Formula & Symmetry & System & Functional & Result \\
\hline
InGeSe & R-3m & - & r2SCAN+rVV10 & a-axis lattice thermal conductivity at 300 K (r2SCAN, phonon BTE) 16.17 W/m·K; component of the lattice thermal conductivity tensor along b at 300 K (DFT-r2SCAN, BTE) 16.17 W/m·K; r2SCAN BTE lattice thermal conductivity along c at 300 K 1.90 W/m·K; phonon mean-free-path at a normalised accumulated thermal conductivity of 0.5 at 300 K (Peierls–Boltzmann equation, r²SCAN) 92.9 nm; r2SCAN-BTE orientationally averaged lattice thermal conductivity at 300 K in the isotopically pure limit 11.93 W/m·K; fractional four-phonon contribution to the inverse lifetime of heat-carrying phonons at 300 K from Boltzmann transport theory at the r2SCAN level 13.0 % \\
Nb5Se8 & C2/m & gap: HSE06, wavelength: 193, period: 100, width: 30, height: 150 & r2SCAN, with independent particles & 193 nm refractive index (RI) of the film 1.89; extinction coefficient κ of the film at a wavelength of 193 nm 2.20 \\